First-principles data

[r2SCAN] Ni4Cu (space group I4/m): plasma energy = 5.76 eV, RMS Fermi velocity = 3.89 ×10⁵ m/s, ρ·λ = 8.94 ×10⁻¹⁶ Ω m², ωp,min = 5.66 eV, largest principal value of ωp = 5.81 eV, ρ × λ (best axis) = 8.61 ×10⁻¹⁶ Ω m²
[r2SCAN] Sr2MgZn2 (space group C2/c): bulk modulus = 30 GPa
[r2SCAN] V6WRh (space group Cmmm): ΔHf = -0.20 eV per atom
[r2SCAN+rVV10] ordered Ta0.25Nb0.75Se2 (space group Pm): magnetization M = 0.00 μ_B/atom
[r2SCAN+rVV10] FeNbSe3 (space group P21/m): number of electrons in occupied 3d states per Fe atom = 6.5, occupied Fe 3d band center relative to the Fermi level = -3.07 eV, number of electrons in occupied 4d states per Nb atom = 4.1, occupied Nb 4d band center relative to the Fermi level = -3.02 eV, number of electrons in occupied 4p states per Se atom = 4.4, occupied Se 4p band center relative to the Fermi level = -3.22 eV
[r2SCAN] Ti5Al2C2N (space group R-3m): volume-specific absorption cross-section σ_abs/V of a small sphere in H₂O (400–700 nm) = 13 μm²/μm³, volume-specific absorption cross-section σ_abs/V of a small sphere in H₂O (700–1350 nm) = 5.5 μm²/μm³
[r2SCAN] La2ScPt3Si4 (space group P-4m2): partial DOS of La 5d states at EF per eV and La atom = 0.44, partial DOS of La 4f states at EF per eV and La atom = 0.084, partial DOS of Sc 3d states at EF per eV and Sc atom = 0.71, partial DOS of Pt 5d states at EF per eV and Pt atom = 0.21, partial DOS of Si 3p states at EF per eV and Si atom = 0.28
[r2SCAN] Pd4CuAu4 (space group I4/mmm): partial DOS of Pd 4d states at EF per eV and Pd atom = 0.75, partial DOS of Cu 3d states at EF per eV and Cu atom = 0.10, partial DOS of Au 5d states at EF per eV and Au atom = 0.17
[r2SCAN] Mn2FeGa3 (space group Cmce): shear modulus μ = 69.7 GPa, tensile modulus = 173 GPa, Poisson's coefficient ν = 0.24, density = 7.58 g cm⁻³, bulk modulus (K) = 113 GPa, A^U = 0.41
[HSE06] RbUO3Br (space group P21/m): theoretical band gap Eg = 3.57 eV
[HSE06] AgMgF4 (space group P21/c): theoretical Eg^dir = 2.84 eV
[r2SCAN] ScPd2InGa2 (space group P-3m1): principal EFG component Vzz at the Ga site = 11.0 ×10²¹ V/m², asymmetry parameter η of the Ga EFG tensor = 0.00, size of the Ga NMR quadrupolar coupling CQ = 45.5 MHz, Ga NQR frequency ν_NQR (highest line) = 22.7 MHz
[r2SCAN] Bi4F15 (space group R-3c): elastic constant C11 = 72.8 GPa, elastic constant C12 = 36.4 GPa, elastic constant C13 = 41.7 GPa, elastic constant C33 = 108 GPa, elastic constant C44 = 38.5 GPa, elastic constant C14 = 14.0 GPa
[r2SCAN] La6NiAl2 (space group P-62m): N(EF) = 0.89 per eV per atom
[r2SCAN] Mg2ZrSn (space group P4/mmm): number of electrons in occupied 4d states per Zr atom = 3.7, occupied Zr 4d band center relative to the Fermi level = -1.81 eV, number of electrons in occupied 5s states per Sn atom = 1.5, occupied Sn 5s band center relative to the Fermi level = -8.22 eV, number of electrons in occupied 5p states per Sn atom = 3.6, occupied Sn 5p band center relative to the Fermi level = -3.18 eV
[r2SCAN] LiNpHfS4 (space group Imma): plasma energy = 0.26 eV, RMS Fermi velocity = 1.54 ×10⁵ m/s, ωp,min = 0.17 eV, largest principal value of ωp = 0.33 eV, ρ × λ (best axis) = 721 ×10⁻¹⁶ Ω m², degree of transport spin polarisation = 95 %
[r2SCAN+U] Rb2MnP4O12 (space group P21/c): conduction-band effective mass = 0.52 m_e
[r2SCAN + spin-orbit coupling] ScV2Pt9 (space group P4/mmm): V orbital moment for magnetization along the c axis = 0.024 Bohr magnetons, μ_orb of V (spins ∥ a) = 0.015 Bohr magnetons
[r2SCAN] half-Heusler HfNiSn (space group F-43m): theoretical minimum direct band gap with spin-orbit coupling = 1.17 eV
[r2SCAN+rVV10] Rb2CoCrSe4 (space group Fddd): principal EFG component Vzz at the Se site = -10.3 ×10²¹ V/m², asymmetry parameter η of the Se EFG tensor = 0.04
[r2SCAN] NiIrCu (space group Cmcm): size of the Cu NMR quadrupolar coupling CQ = 5.65 MHz, Cu NQR frequency ν_NQR (highest line) = 2.85 MHz
[r2SCAN+U] K3MnO3 (space group P21/c): elastic constant C46 = 1.3 GPa
[r2SCAN] La2Rh2Cd (space group P4/mbm): average volume per atom = 23.3 Å³ per atom
[r2SCAN] VPd9Bi2 (space group P4/mmm): N(EF) = 0.67 per eV per atom